Boltzmann equation in the hybrid HSE06 run on cubic Sn₂Ag₃Ge₃P₆ (space group I4̄3m) finished: mean width of the phonons, as a share of their frequency, in HSE06 at 300 K = 2.8 %
Boltzmann equation in the hybrid HSE06 run on cubic NiBa₂TeO₆ (space group Fm3̄m) finished: mean width of the phonons, as a share of their frequency, in HSE06 at 300 K = 1.9 %